amorphous In-Ga-Zn-O (In:Ga:Zn = 1:1:2), Ga atom (bonded to 4 O at 1.81 to 1.87 Å), quenched sample no. 4, free of defects by r²SCAN with semicore states (remark: such values missed their lab check; a learned potential made the glass) -> C_Q (e²qQ/h) of ⁷¹Ga -10.5 MHz
disilicon dinitride oxide (space group Cmc2_1), pair made of a B-on-Si substitution and a N vacancy (B_Si–V_N), charge -1, spin 1/2, about C1 symmetry, nucleus: Si with 1 O at 1.62 Å and 3 N at 1.73 to 1.74 Å, 2.91 Å from the atom with the most spin by PBEsol on HSE06 geometries (remark: this charge is never the stable one; the isotropic part lacks core polarization) -> isotropic ²⁹Si hyperfine parameter A_iso -40.7 MHz, ²⁹Si dipolar hyperfine coupling T (A∥ = a_iso + 2T) -1.85 MHz
3C-SiC (space group F-43m), Ti on C's site, charge +2, Ti relaxed off the site, like an interstitial beside a vacancy, no free-carrier scattering by PBEsol (partly with r²SCAN force constants) + T-matrix and Boltzmann transport (remark: the same calculation in r2SCAN missed its lab check on dopants that give free carriers; the defect's scattering is probably a little low; may not be converged in the phonon mesh; from a small supercell, whose images affect the defect strongly) -> phononic thermal conductivity at 300 K with 1 × 10¹⁷ defects per cubic centimeter 480 W/(m·K), lattice component of the thermal conductivity at 300 K with 1 × 10¹⁸ defects per cm³ 458 W/(m·K), lattice thermal conductivity (LTC) with 1 × 10^19 defects/cm^3 at T = 300 K 344 W/(m·K), phonon thermal conductivity at 300 K and a defect density of 1 × 10²⁰ cm⁻³ 170 W/(m·K)
K on Ta's site in amorphous TaN, mean over sites by DFT-r2SCAN (remark: a learned potential made the glass) -> Bader charge on the K atom 0.65 e, K Bader volume 13.0 Å3, K magmom 0.0 μB, nearest-neighbour distance from K 2.37 Å
N_O defect in a-Ga-Zn-O (Ga/Zn = 1/5), averaged across sites, E_F at the CBM, relative to half the N2 and half the O2 energies by HISS (remark: a learned potential made the glass; not checked against measurements, and a related check on crystals missed; a single hole may be bound too weakly) -> defect formation energy E^f[X^q] for q = 0 4.68 eV
HfF4 (amorphous), reaction Hf(HCOO)2* + F* + HCOOH(g) → Hf(HCOO)3* + HF(g) at a top Hf atom (originally bonded to 6 F), 1.39 nm² surface cell by HSE06-D3(BJ)//r²SCAN+rVV10 (remark: not checked against measurements; one site of one small amorphous model) -> reaction energy of the ligand's uptake -0.15 eV
(0001) face of bare ruthenium, ordered monolayer of the carboxylic acid C13H10O2 (R-COOH → RCOO* + ½ H2, R = biphenyl-4-yl), surface density 4.54 molecules per nm², 2 in each cell by BEEF-vdW on rev-vdW-DF2 geometries (remark: not checked against measurements) -> ΔE_rxn per molecule (vs uncoated surface + gas, negative if favourable) -1.48 eV, work function of the bare surface 5.23 eV
amorphous In-Ga-Zn-O (In:Ga:Zn = 4:2:3), nearest metal to an H on metal at an O vacancy holding one H (charge +1) by r²SCAN ΔSCF (remark: not checked against measurements; a learned potential made the glass; without the cell's charged background, about 0.2 eV higher per unit of positive charge) -> mean In 3d core-level binding-energy shift over 7 In sites (relative to the In mean in the defect-free film) 0.16 eV, minimum In 3d core-level binding-energy shift over 7 In sites (relative to the In mean in the defect-free film) -0.27 eV, shift in In 3d core-electron binding energy (ΔCEBE) from the In average of the film without defects, maximum of 7 indium sites 0.68 eV, mean core-level binding-energy shift ΔE_B of In 3d (4 sites bonded to 4 O and 1 H, zero at the In average of the defect-free film) 0.29 eV, mean core-level binding-energy shift ΔE_B of In 3d (3 sites bonded to 5 O and 1 H, zero at the In average of the defect-free film) -0.02 eV
cyclo[C(CH2)CHCHCHCH] adsorbed on Ir(111) by rev-vdW-DF2 (remark: this method missed its lab check) -> energy of adsorption (negative = exothermic) -3.74 eV, formation energy ΔE_f with respect to gaseous CH4 and H2 4.10 eV
substitutional B on one Si site 3.0 Å below the Si-terminated NiSi2(111) surface by r²SCAN+rVV10 on rescaled rev-vdW-DF2 geometries (remark: the same calculation in rev-vdW-DF2 missed its lab check on pure metals) -> substitution energy E_sub with BH3 gas minus 3/2 H2 as the B reservoir and solid Si as the Si reservoir 0.51 eV, E_seg (vs. equivalent site 4.6 Å deep, negative when this site is preferred) 0.05 eV
InGaZnO4 in a low-density amorphous state at 4.75 g/cm³, O atom (neighbours Ga at 1.84 Å (which has 4 O), Ga at 1.88 Å (3 O), In at 2.16 Å (5 O); 2.53 Å from the defect) at an O vacancy holding one H (charge 0; as H on metal; the missing O was bonded to 2 In and 1 Ga; nearest metals Ga at 1.8 Å, In at 2.2 Å, In at 2.4 Å, Ga at 3.3 Å and Zn at 3.3 Å) by HSE06 on r²SCAN geometries (remark: a learned potential made the glass; it may ionize in a larger cell; this form is never the stable one in HSE06) -> N_s↑ − N_s↓ in the atom's PAW sphere 0.021 electrons, p-projected spin density integrated over the atomic PAW sphere 0.043 electrons
tetragonal P42/nmc ZrO2 with Ce substituting 9.38% of the cations, σ = 0, single SQS configuration, Zr29Ce3O64 by r²SCAN+rVV10 -> average transverse effective charge Z*_T of Ce 5.44 e, average transverse effective charge Z*_T of Zr 5.49 e, average transverse effective charge Z*_T of O -2.74 e